transition state of the gas-phase ligand exchange Mo((CH3)3CN)2(N(CH3)2)2 + SiH2Cl2 → MoH((CH3)3CN)2(N(CH3)2) + SiHCl2N(CH3)2, singlet reaction channel by ωB97X-D3(BJ) => Mo-N distance (breaking bond) 2.20 Å, Mo-N Mayer bond order (breaking bond) 0.44, Si-H distance (breaking bond) 1.59 Å, Si-H Mayer bond order (breaking bond) 0.59, Mo-H distance (forming bond) 1.91 Å, Mo-H Mayer bond order (forming bond) 0.31
the reactant complex of the gas-phase ligand exchange Mo(N(CH3)2)4 + SiH2I2 → Mo(N(CH3)2)3I + SiH2IN(CH3)2, singlet by ωB97X-V => Mo-N distance (bond that the reaction breaks) 2.17 Å, Mo-N Mayer bond order (bond that the reaction breaks) 0.49, Si-I distance (bond that the reaction breaks) 2.47 Å, Si-I Mayer bond order (bond that the reaction breaks) 1.11, Mo-I distance (bond that the reaction forms) 4.49 Å, Mo-I Mayer bond order (bond that the reaction forms) 0.03